Computed values

Calculations on Co$_{3}$Cu [P4/mmm] with DFT (r2SCAN) yield a density of states within about 0.2 eV of the Fermi level of 0.647 states/eV per atom, a mean Fermi velocity of 3.989 10⁵ m/s, a spin polarisation near the Fermi level of -59.32 % and a largest spin moment on one atom of 1.918 μB.
With DFT (PBEsol), we obtain for Mg5TiAl2 [C222] a density of states within about 0.2 eV of the Fermi level of 0.712 states/eV per atom, a spin polarisation near the Fermi level of 14.32 % and a largest spin moment on one atom of 0.719 μB.
Calculations on Nb [Cccm] with r2SCAN+SOC yield a density of states within about 0.2 eV of the Fermi level of 1.010 states/eV per atom.
With DFT (r2SCAN), we obtain for L12 ZrPt$_{3}$ (+1.5% equibiaxial strain in (001), other strain components zero) a density of states within about 0.2 eV of the Fermi level of 0.160 states/eV per atom, a mean Fermi velocity of 3.790 10⁵ m/s, an energy relative to the unstrained cell of 11.78 meV/atom and a mean in-plane stress, positive in tension of 7.443 GPa.
Calculations on PdCd [Pnma] with SG4 yield a density of states within about 0.2 eV of the Fermi level of 0.398 states/eV per atom.
Calculations on Nb$_{3}$W$_{2}$Al [P4/mmm] (at the lattice parameters of V$_{3}$W$_{2}$Al) with LDA+SOC yield a density of states within about 0.2 eV of the Fermi level of 0.600 states/eV per atom.
With hybrid DFT (HSE06), we obtain for ordered Zr$_{1.5}$Ti$_{1.5}$C$_{2}$ [C2] a density of states within about 0.2 eV of the Fermi level of 0.428 states/eV per atom.
Calculations on ZrNbSiC [P6$_{3}$mc] with DFT (LDA) yield a density of states within about 0.2 eV of the Fermi level of 0.510 states/eV per atom.
Calculations on Heusler NbRu$_{2}$Al with vdW-DF-cx yield a density of states within about 0.2 eV of the Fermi level of 0.081 states/eV per atom.
Calculations on Ga$_{5}$N$_{4}$As [Imm2] with DFT (r2SCAN) yield a density of states within about 0.2 eV of the Fermi level of 0.048 states/eV per atom.
Calculations on TaMoAs$_{2}$ [Imm2] (-1% biaxial strain parallel to (100)) with DFT (LDA) yield a density of states within about 0.2 eV of the Fermi level of 0.356 states/eV per atom, a mean Fermi velocity of 4.813 10⁵ m/s, an energy relative to the unstrained cell of 3.225 meV/atom and a mean in-plane stress, positive in tension of -3.154 GPa.
Calculations on Y$_{2}$O [P6$_{3}$mc] with hybrid DFT (HSE06) yield a density of states within about 0.2 eV of the Fermi level of 0.682 states/eV per atom.
Calculations on Sc3Zn2Al [P-3m1] with DFT (r2SCAN) yield a density of states within about 0.2 eV of the Fermi level of 0.696 states/eV per atom.
Calculations on α-Ti with SCAN yield a density of states within about 0.2 eV of the Fermi level of 0.955 states/eV per atom and a mean Fermi velocity of 3.087 10⁵ m/s.
Calculations on W$_{3}$Rh$_{2}$Pt [P3m1] with DFT (r2SCAN) yield a density of states within about 0.2 eV of the Fermi level of 0.873 states/eV per atom, a Drude plasma energy (mean over directions) of 5.666 eV, a Drude plasma energy (in the basal plane) of 6.548 eV, a Drude plasma energy (along c) of 3.250 eV, a resistivity times mean free path, ρλ (mean over directions) of 7.769 10⁻¹⁶ Ω m² and a resistivity times mean free path, ρλ (in the basal plane) of 6.016 10⁻¹⁶ Ω m².
Calculations on MgAuZn$_{2}$Se$_{4}$ [I$\bar{4}$2m] (-1.2% biaxial strain parallel to (001)) with DFT (r2SCAN) yield a density of states within about 0.2 eV of the Fermi level of 0.554 states/eV per atom, an energy relative to the unstrained cell of 0.984 meV/atom and a mean in-plane stress, positive in tension of -0.629 GPa.
Calculations on Lu$_{2}$Ga [I4/mmm] (at the lattice parameters of Y$_{2}$Ga) with optPBE-vdW yield a density of states within about 0.2 eV of the Fermi level of 0.865 states/eV per atom and a mean Fermi velocity of 3.266 10⁵ m/s.
With DFT (LDA), we obtain for Nb4Mo3Ir [Pmmm] a density of states within about 0.2 eV of the Fermi level of 0.611 states/eV per atom.
With rSCAN, we obtain for ScNi$_{5}$ [F$\bar{4}$3m] (+0.8% biaxial strain parallel to (111)) a density of states within about 0.2 eV of the Fermi level of 1.340 states/eV per atom.
Calculations on WCu$_{2}$Ni [P4/mmm] with SOGGA yield a density of states within about 0.2 eV of the Fermi level of 1.402 states/eV per atom and a mean Fermi velocity of 2.373 10⁵ m/s.
Calculations on 2H-NbS$_{2}$ (+2.25% [1$\bar{1}$00]/[0001] shear strain) with DFT (LDA) yield a density of states within about 0.2 eV of the Fermi level of 0.855 states/eV per atom, an energy relative to the unstrained cell of 0.617 meV/atom and a shear stress of 0.478 GPa.
Calculations on AgGaSe$_{2}$ [P3m1] with MS-PBEl yield a density of states within about 0.2 eV of the Fermi level of 0.206 states/eV per atom and a mean Fermi velocity of 2.103 10⁵ m/s.
Calculations on SrLaO$_{4}$ [Cm] with hybrid DFT (HSE06) (remark: doubtful: a missing or small moment may come from starting with too little spin, or none) yield a density of states within about 0.2 eV of the Fermi level of 0.447 states/eV per atom.
Calculations on Sc$_{2}$FeCuCo$_{4}$C$_{2}$ [I4/mmm] with AM05 yield a density of states within about 0.2 eV of the Fermi level of 0.590 states/eV per atom.
Calculations on Ti$_{2}$Pt$_{2}$NiCuAl$_{2}$ [P$\bar{4}$m2] with DFT (LDA) yield a density of states within about 0.2 eV of the Fermi level of 0.658 states/eV per atom.
Calculations on Rh$_{2}$PtCoAl$_{4}$ [R$\bar{3}$m] with r2SCAN+SOC yield a density of states within about 0.2 eV of the Fermi level of 0.213 states/eV per atom, a largest spin moment on one atom of 1.323 μB and a largest orbital moment on one atom, in size of 0.044 μB.
With optB88-vdW, we obtain for PbZn4S4Te [R3m] a density of states within about 0.2 eV of the Fermi level of 0.142 states/eV per atom.
Calculations on YbPdAg$_{4}$ [F$\bar{4}$3m] (at the lattice parameters of YbPdCu$_{4}$) with DFT (r2SCAN) (remark: doubtful) yield a density of states within about 0.2 eV of the Fermi level of 0.574 states/eV per atom.
Calculations on Ta$_{2}$NbCN$_{2}$ [Cm] with revTPSS yield a density of states within about 0.2 eV of the Fermi level of 0.466 states/eV per atom.
Calculations on InSbS [P2$_{1}$/m] (at the lattice parameters of InAsS) with DFT (r2SCAN) yield a density of states within about 0.2 eV of the Fermi level of 0.255 states/eV per atom.
Calculations on HfNbTa$_{2}$C$_{4}$ [P2/m] with hybrid DFT (HSE06) yield a density of states within about 0.2 eV of the Fermi level of 0.242 states/eV per atom.
Calculations on Hf$_{2}$IrCu [Fm$\bar{3}$m] (at the lattice parameters of Hf$_{2}$FeCu) with DFT (PBEsol) yield a density of states within about 0.2 eV of the Fermi level of 0.651 states/eV per atom and a mean Fermi velocity of 4.541 10⁵ m/s.